Computed values

Q: What does r2SCAN+U give for monoclinic Bi2 O6 V1 Zn1 (space group Cm)?
A: The ⟨V_Bader⟩(Bi) is 19.3 Å³, the ⟨V_Bader⟩(Zn) is 10.0 Å³, the ⟨V_Bader⟩(V) is 7.6 Å³ and the ⟨V_Bader⟩(O) is 13.2 Å³.

Task: estimate the r2SCAN result for monoclinic In2 Pd2 Pt3 (space group C2/m).
Answer: ⟨V_Bader⟩(Pd) 16.4 Å³, ⟨V_Bader⟩(Pt) 17.9 Å³ and ⟨V_Bader⟩(In) 14.2 Å³

Q: What does r2SCAN give for triclinic Fr2 H2 O4 Si1 (space group P-1)?
A: The ⟨V_Bader⟩(Fr) is 38.3 Å³, the ⟨V_Bader⟩(H) is 1.5 Å³, the ⟨V_Bader⟩(Si) is 2.9 Å³ and the ⟨V_Bader⟩(O) is 17.9 Å³.

Q: What does r2SCAN+rVV10 give for Cs2NaErCl6 (space group Fm-3m)?
A: The ⟨V_Bader⟩(Cs) is 38.1 Å³, the ⟨V_Bader⟩(Na) is 8.6 Å³, the ⟨V_Bader⟩(Er) is 13.8 Å³ and the ⟨V_Bader⟩(Cl) is 33.0 Å³.

Q: What does r2SCAN give for monoclinic F4 Fr2 O2 Ru1 (space group C2/m)?
A: The ⟨V_Bader⟩(Fr) is 37.3 Å³, the ⟨V_Bader⟩(Ru) is 9.5 Å³, the ⟨V_Bader⟩(O) is 16.3 Å³ and the ⟨V_Bader⟩(F) is 15.3 Å³.

Task: estimate the r2SCAN+rVV10 result for triclinic Br8 Li2 Sn1 Th1 (space group P-1).
Answer: ⟨V_Bader⟩(Li) 3.9 Å³, ⟨V_Bader⟩(Th) 21.4 Å³, ⟨V_Bader⟩(Sn) 23.6 Å³ and ⟨V_Bader⟩(Br) 41.1 Å³

Task: estimate the r2SCAN result for SrMg2 (space group Fd-3m).
Answer: ⟨V_Bader⟩(Sr) 24.7 Å³ and ⟨V_Bader⟩(Mg) 34.8 Å³

Q: What does r2SCAN+rVV10 give for cubic Cl8 Rb6 Sr1 (space group Fm-3m)?
A: The ⟨V_Bader⟩(Rb) is 28.6 Å³, the ⟨V_Bader⟩(Sr) is 18.6 Å³ and the ⟨V_Bader⟩(Cl) is 38.5 Å³.

Task: estimate the r2SCAN result for monoclinic Ca2 Sn1 Zn1 (space group P2_1/m).
Answer: ⟨V_Bader⟩(Ca) 16.1 Å³, ⟨V_Bader⟩(Zn) 32.4 Å³ and ⟨V_Bader⟩(Sn) 46.4 Å³

Q: What does r2SCAN+rVV10 give for monoclinic H6 K1 N2 S1 (space group C2/c)?
A: The ⟨V_Bader⟩(K) is 21.6 Å³, the ⟨V_Bader⟩(N) is 18.5 Å³, the ⟨V_Bader⟩(H) is 3.9 Å³ and the ⟨V_Bader⟩(S) is 30.8 Å³.

Task: estimate the r2SCAN+rVV10 result for monoclinic Co3 Ir1 Se8 (space group C2/m).
Answer: ⟨V_Bader⟩(Co) 10.3 Å³, ⟨V_Bader⟩(Ir) 16.8 Å³ and ⟨V_Bader⟩(Se) 21.5 Å³

Q: What does r2SCAN give for orthorhombic Cu1 Pb1 S3 Sc1 (space group Cmcm)?
A: The ⟨V_Bader⟩(Pb) is 22.8 Å³, the ⟨V_Bader⟩(Cu) is 12.2 Å³, the ⟨V_Bader⟩(Sc) is 10.2 Å³ and the ⟨V_Bader⟩(S) is 24.9 Å³.